Relaxed structures from a DFT study of Ca on Ga's site next to Mg on Ga's site in GaN (P63mc)

They can include metastable forms, forms that only their symmetry keeps from distorting, and reference structures, such as a clean host or a free molecule. Many lattices were held, and may come from another functional. Learned potentials proposed many of the starting structures, and made any amorphous part.

A supercell with the defect (1 Ca, 76 Ga, 1 Mg and 78 N atoms, charge -1, net moment 1 μB), relaxed in HSE06:
156
Lattice="11.1438 -2.7574 5.1846 -1.592 -8.2721 10.3692 6.3679 -5.5148 -10.3692" pbc="T T T"
N 7.964 -6.427 -8.41
Ga 6.372 -7.351 -7.78
N 6.365 -7.36 -5.839
N 9.565 -7.364 -5.838
N 12.735 -7.345 -5.801
N 4.779 -4.591 -5.818
Ga 6.37 -9.188 -5.18
Ga 7.966 -6.465 -5.188
Ga 4.784 -6.433 -5.194
Ga 11.142 -6.434 -5.184
N 7.964 -6.556 -3.276
N 4.77 -6.455 -3.253
N 3.131 -3.665 -3.257
N 6.352 -9.211 -3.227
N 9.563 -9.221 -3.228
N 12.738 -9.196 -3.24
N 15.925 -9.186 -3.225
N 11.145 -6.435 -3.229
N 6.278 -3.626 -3.189
Mg 7.995 -4.615 -2.759
Ga 4.768 -10.118 -2.592
Ga 7.955 -10.106 -2.594
Ga 11.155 -10.123 -2.598
Ga 14.329 -10.107 -2.599
Ga 6.373 -7.36 -2.607
Ga 9.549 -7.374 -2.61
Ga 12.734 -7.359 -2.603
Ga 15.925 -7.351 -2.582
Ga 4.712 -4.607 -2.618
N 8.317 -4.801 -0.706
N 4.557 -4.717 -0.72
N 6.361 -12.866 -0.637
N 4.77 -10.121 -0.636
N 7.948 -10.098 -0.636
N 11.159 -10.118 -0.643
N 14.336 -10.097 -0.646
N 3.147 -7.404 -0.64
N 9.589 -7.399 -0.645
N 12.74 -7.361 -0.649
N 6.358 -7.349 -0.636
N 11.206 -4.606 -0.644
N 3.181 -1.837 -0.639
Ca 6.442 -3.724 -0.151
Ga 4.773 -11.955 0.008
Ga 11.148 -11.954 -0.008
Ga 7.939 -11.932 0.008
Ga 14.343 -11.926 0.003
Ga 6.352 -9.191 -0.001
Ga 9.567 -9.225 -0.003
Ga 12.743 -9.193 -0.002
Ga 7.995 -6.552 0.032
Ga 4.722 -6.459 -0.011
Ga 11.157 -6.444 -0.004
Ga 14.323 -6.433 -0.01
Ga 3.139 -3.696 -0.012
Ga 1.597 -0.918 0.005
N 9.553 -14.705 1.947
N 11.144 -11.953 1.948
N 9.555 -9.198 1.949
N 1.593 -6.432 1.95
N 3.178 -3.681 1.95
N 4.78 -11.951 1.962
N 14.324 -11.953 1.955
N 7.952 -11.948 1.962
N 3.194 -9.197 1.956
N 6.365 -9.192 1.952
N 12.732 -9.194 1.953
N 7.956 -6.45 1.97
N 4.768 -6.44 1.95
N 11.126 -6.434 1.95
N 9.561 -3.675 1.974
N 6.377 -3.687 2.106
Ga 6.366 -12.867 2.622
Ga 9.552 -12.873 2.584
Ga 12.733 -12.872 2.592
Ga 4.78 -10.114 2.6
Ga 7.96 -10.107 2.587
Ga 11.145 -10.118 2.592
Ga 14.327 -10.115 2.594
Ga 3.181 -7.354 2.588
Ga 6.353 -7.354 2.596
Ga 9.55 -7.364 2.602
Ga 12.717 -7.354 2.594
Ga 1.592 -4.593 2.591
Ga 4.779 -4.595 2.603
Ga 7.959 -4.6 2.626
Ga 11.151 -4.6 2.605
Ga 3.193 -1.844 2.581
Ga 6.367 -1.849 2.604
N 9.561 -12.874 4.53
N 12.729 -12.885 4.545
N 1.608 -10.111 4.537
N 4.781 -10.106 4.549
N 7.964 -10.099 4.528
N 11.134 -10.119 4.544
N 9.536 -7.357 4.549
N 12.674 -7.358 4.544
N 3.178 -7.348 4.539
N 6.361 -7.349 4.546
N 1.589 -4.593 4.545
N 14.325 -15.626 4.554
N 6.366 -12.866 4.583
N 4.763 -4.61 4.566
N 7.978 -4.607 4.577
N 11.145 -4.594 4.555
Ga 12.73 -14.714 5.193
Ga 11.144 -11.956 5.182
Ga 14.314 -11.974 5.188
Ga 4.76 -11.935 5.235
Ga 7.987 -11.935 5.18
Ga 3.187 -9.183 5.178
Ga 6.377 -9.188 5.178
Ga 9.55 -9.194 5.19
Ga 12.726 -9.196 5.177
Ga 1.592 -6.428 5.184
Ga 4.769 -6.439 5.193
Ga 7.952 -6.44 5.195
Ga 11.118 -6.434 5.191
Ga 3.184 -3.681 5.189
Ga 6.365 -3.682 5.163
Ga 9.556 -3.675 5.196
N 12.742 -14.71 7.146
N 8.07 -11.893 7.093
N 11.177 -11.948 7.133
N 3.15 -9.156 7.115
N 6.39 -9.18 7.118
N 9.568 -9.17 7.142
N 1.58 -6.426 7.136
N 4.778 -6.447 7.145
N 7.964 -6.431 7.144
N 11.143 -6.428 7.14
Ga 9.57 -12.856 7.759
Ga 12.748 -12.871 7.774
Ga 1.592 -10.11 7.774
Ga 4.759 -10.051 7.753
Ga 7.975 -10.114 7.764
Ga 11.147 -10.11 7.771
Ga -0.004 -7.35 7.778
Ga 6.375 -7.357 7.782
Ga 3.171 -7.34 7.784
Ga 9.556 -7.345 7.782
N 7.961 -10.109 9.735
N 11.146 -10.108 9.73
N 4.777 -9.864 9.651
N 3.154 -7.301 9.734
N 6.399 -7.306 9.731
N 9.556 -7.348 9.734
Ga 8.082 -11.924 10.405
Ga 11.182 -11.943 10.373
Ga 3.18 -9.15 10.357
Ga 9.555 -9.182 10.37
Ga 6.37 -9.14 10.362
N 11.14 -11.944 12.325
N 6.369 -9.191 12.324
N 9.546 -9.197 12.324
Ga 7.953 -10.106 12.969
